AlZnPO (P1) by r2SCAN+rVV10 → atomic volume 15 A^3/atom
ScZn2Ga (Pnma) by r²SCAN → atomic volume 16 A^3/atom